* cubic GaSb: mBJ average electron effective mass 0.03 m_0 [experiment: electron mass = 0.042 m_e (cubic (Td), single crystal)]
* SnGeSi2O8 (P1), (001) plane strained biaxially by +2.4%: DFT-PBE average electron effective mass 0.65 m_0
* SnPI (Cm), +3.38% shear strain between [010] and [001]: DFT (LDA) (remark: doubtful: the k-points may have missed a band edge, or a crossing of bands) average electron effective mass 0.24 m_0
* GeZrO3 (Amm2): DFT-PBE average electron effective mass 0.60 m_0
* Sn3SiO8 (R-3): PW91 average electron effective mass 0.16 m_0
* CSi5N8 (I-4), uniaxial strain ε = -0.5% along [001]: GFN1-xTB (tight binding) average electron effective mass 0.97 m_0
* Li8PbO6 (R-3), (11-20) plane strained biaxially by -2%: DFT-PBEsol average electron effective mass 0.70 m_0
* ideal beta-cristobalite GeO2: DFT-r2SCAN average electron effective mass 0.34 m_0
* SiGe5N8 (Pm), +1.2% biaxial strain in the (001) plane: DFT-PBEsol average electron effective mass 0.27 m_0
* NaLaTi2O6 (I-42m), [110], [001] shear strain component = +3%: DFT-PBEsol (remark: doubtful) average electron effective mass 0.79 m_0
* InAsO4 (Cmcm): DFT (LDA) average electron effective mass 0.29 m_0
* Ga4TeSe2S (R3m), (0001) plane strained biaxially by +1.2%: PBE+D3 average electron effective mass 0.10 m_0
* ordered ZrBr2.5Cl1.5 (P1), (010) plane strained biaxially by +2.4%: PBE+D3(BJ) (remark: doubtful) average electron effective mass 3.06 m_0
* B3P2As (I-4m2), +1% [100] uniaxial strain, lateral dimensions fixed: DFT-r2SCAN average electron effective mass 0.32 m_0
* ilmenite-type MnNiO3 (R-3), -2.4% biaxial strain in the (11-20) plane: PBE+U average electron effective mass 2.70 m_0
* SrPbZr2O6 (P4/mmm): r2SCAN+rVV10 average electron effective mass 0.82 m_0